First-principles data

Task: estimate the r2SCAN molecular dynamics result for the recoil ejection of HfCl from the surface of rearranged form of bare monoclinic HfO2(001), then modified (added HCl: 5.7 per nm²) (kick along the outward normal to the group HfCl as a whole, which has 5 Hf-O and 1 Hf-Cl bonds to the surface and whose Hf lies 2.21 Å below the highest atom, 1.06 nm² cell at 0 K, one trajectory after a recoil of 15.44 eV) (remark: may be off, as the trajectory didn't conserve energy well).
Answer: off-normal angle of the HfCl2(OH)2 trajectory as it gets clear of the surface 27 °, E∥ of HfCl2(OH)2 as it clears the surface 0.24 eV, internal kinetic energy of HfCl2(OH)2 at the moment of escape 1.64 eV, total kinetic energy of the slab atoms at the moment the HfCl2(OH)2 comes clear 4.76 eV and maximum displacement magnitude among slab atoms when the HfCl2(OH)2 has just cleared the surface 2.82 Å